First-principles data

amorphous-phase InGaZnO4, O atom (neighbours Ga at 1.89 Å (which has 4 O), Ga at 2.05 Å (5 O), In at 2.32 Å (5 O), In at 2.35 Å (5 O); 2.8 Å from the defect) at an O vacancy (charge 0; the missing O was bonded to 3 In and 1 Zn; nearest metals Zn at 1.6 Å, In at 1.6 Å, In at 2.3 Å, In at 2.5 Å and Ga at 3.6 Å), 1 eV broadening, energies calibrated against the measured ZnO peak by LAK with a full core hole on r2SCAN geometries (remark: not checked against measurements; a learned potential made the glass) => O K-edge XAS peak cross-section (1st of 2 peaks) 1.29 Mb, maximum cross-section σ_max of O K-edge absorption peak 2 of 2 0.65 Mb